When the (1 0 1̄) surface of monoclinic LiYO₂ is calculated with DFT (r2SCAN), the VBM depth below vacuum is 5.2 eV.
When tetragonal Cd2 In1 Li1 Te4 (I4̄2m) is calculated with DD-r2SCANH with spin-orbit coupling, the DD-r²SCANH direct–fundamental gap difference E_g,dir − E_g is 0.00 eV.
When TlInSe2 (R-3m) is calculated with r2SCAN+rVV10, the magnetic moment is 0.0 Bohr magnetons per atom.
When monoclinic Ag1 P1 S3 (C2/m) is calculated with r2SCAN+rVV10, the modulus of rigidity is 11 GPa and the Young's modulus is 28 GPa.